{"compound": "Ta(CH3)Cl adsorbed on N-terminated ε-TaN(10-11)", "method": "rev-vdW-DF2", "nearest-neighbour Ta_ads–N_surf distance [Å]": 1.99, "shortest Ta_ads–Ta_surf distance [Å]": 2.80, "nearest-neighbour C_ads–Ta_surf distance [Å]": 2.35, "nearest-neighbour H_ads–Ta_surf distance [Å]": 2.17, "tantalum–carbon bond length in the adsorbate [Å]": 2.30, "d_max(C-H) within the adsorbate [Å]": 1.13}